Q: What does DFT-PBE give for hexagonal lanthanum chloride?
A: The softest optical mode frequency at q = 0 (negative if unstable) is 76.39 cm^-1.

Task: estimate the DFT-PBE result for Pb₂HfNbO₆ (P4/mmm).
Answer: V/N 14.0 Å³/atom